{"compound": "InGaZnO₄ (indium gallium zinc oxide)", "space_group": "#10", "system": "defect pair of Al replacing Ga and a vacant O site, Ga and Zn ordered in rows, charge +2, C1 symmetry, local vibrational mode: the 2nd highest of 4", "method": "PBEsol at r²SCAN's lattice", "remark": "its lab check passed, but had no case like this; the structure may be metastable in r2SCAN", "harmonic frequency ω [cm-1]": 763}